First-principles data

Formula & Symmetry & Case & Theory & Result \\
\hline
orthorhombic HgInGaTe₄ & Aem2 & - & PBEsol & a 8.651 angstrom; b 8.610 angstrom; c-axis lattice parameter 12.28 angstrom; crystallographic density Dx 6.506 g/cm3; average nearest-neighbor distance 2.700 angstrom \\
monoclinic ordered Ge₁.₅Si₁.₅N₄ & Pm & +3% shear strain between [100] and [010] & LDA & calculated energy band gap 3.25 eV \\